DFT results

| crystal | system | theory | remark | result |
|---|---|---|---|---|
| amorphous HfAl2O5 | reaction Hf-O + HCl → Hf-Cl + H-O of one molecule with one Hf-O bond, at one 2.27 Å bond picked as typical, with the attacked Hf bonded to 7 O, and the leaving O to 3 Al and 1 Hf at angles of 79°, 100° and 125° to the bond, in the product | r2SCAN+rVV10 | a learned potential made the glass; other bonds change too; the molecule falls apart with no barrier | net Bader charge of the hafnium atom under attack 2.60 e; atoms-in-molecules (AIM) net charge of the leaving oxygen -1.51 e; Bader effective charge of the Cl atom originating from the molecule -0.78 e; Bader effective charge of the H atom that undergoes transfer 0.64 e |
| amorphous phase of Hf2Si2O5N2 | reaction Hf-O + NH3 → Hf-NH2 + H-O of one molecule with one Hf-O bond, at one 1.89 Å bond picked as typical, with the attacked Hf bonded to 3 O and 2 N, and the leaving O to 1 Si and 1 Hf at an angle of 157° to the bond, at the transition state | r2SCAN+rVV10 | a learned potential made the glass; the attacked bond doesn't fully break | net Bader charge of the hafnium atom under attack 2.52 e; atoms-in-molecules (AIM) net charge of the leaving oxygen -1.43 e; Bader effective charge of the N atom originating from the molecule -1.36 e; Bader effective charge of the H atom that undergoes transfer 0.65 e |